DFT results

PET-OMat-S+D3(BJ) (machine-learned potential) run on BiTe (P3̄m1), +0.8% isotropic strain within the (0001) plane finished: strain energy Es = 0.703 meV atom⁻¹, direction-averaged in-plane stress σip (positive for tension) = 0.427 GPa
PET-MAD-S 1.6+D3(BJ) (machine-learned potential) run on ordered Mg₂Si₀.₅Ge₀.₅ (P4/mmm), uniaxial strain ∥ [100]: -3% finished: strain energy Es = 7.180 meV atom⁻¹, axial stress under uniaxial loading (tensile positive) = -3.637 GPa
PBE run on RuIr₄Co₃ (P2), +6.75% [001]/[010] shear strain (remark: doubtful) finished: strain energy Es = 33.16 meV atom⁻¹, shear stress = 11.78 GPa
PET-OMat-S (machine-learned potential) run on Co₄Ni₃Cu (Pmmm), uniaxial strain ∥ [010]: +1.5% finished: strain energy Es = 1.317 meV atom⁻¹, axial stress under uniaxial loading (tensile positive) = 2.584 GPa
optB88-vdW run on TiO2(B) (C2/m), +2.4% biaxial strain in the (010) plane, other dimensions held finished: strain energy Es = 17.39 meV atom⁻¹, direction-averaged in-plane stress σip (positive for tension) = 8.998 GPa
PBEsol run on cubic Na₃SbSe₄, +2.4% isotropic strain within the (001) plane finished: strain energy Es = 3.808 meV atom⁻¹, direction-averaged in-plane stress σip (positive for tension) = 0.856 GPa
r2SCAN run on In2AlAsSb2 (Imm2), +3.6% biaxial strain in the (100) plane, other dimensions held finished: strain energy Es = 28.32 meV atom⁻¹, direction-averaged in-plane stress σip (positive for tension) = 3.776 GPa
PET-OMAD-S (machine-learned potential) run on Zn₂SnO₄ (Pbam), (001) in-plane biaxial strain of +1%, no out-of-plane cell relaxation finished: strain energy Es = 2.423 meV atom⁻¹, direction-averaged in-plane stress σip (positive for tension) = 3.282 GPa
SevenNet-0 (machine-learned potential) run on Mg3Cd4HgSe8 (Pm), -1% biaxial strain in the (010) plane finished: strain energy Es = 1.103 meV atom⁻¹, direction-averaged in-plane stress σip (positive for tension) = -0.603 GPa
PBEsol run on LuRe₆Sn₆ (P6/mmm), -2.4% isotropic strain within the (0001) plane (remark: doubtful) finished: strain energy Es = 26.89 meV atom⁻¹
MACE-MPA-0 (machine-learned potential) run on Ti₄C₃ (R3m), uniaxial strain ∥ [0001]: -2% finished: strain energy Es = 3.892 meV atom⁻¹, axial stress under uniaxial loading (tensile positive) = -5.275 GPa
MACE-MPA-0 (machine-learned potential) run on CdSnO3 (C2/m), +1.2% uniaxial strain along [010] finished: strain energy Es = 0.982 meV atom⁻¹, axial stress under uniaxial loading (tensile positive) = 1.849 GPa